tantalum vanadium carbide (Ta₃VC₄) (space group Cmmm)
functional: r2SCAN
energy of formation: -0.64 eV/atom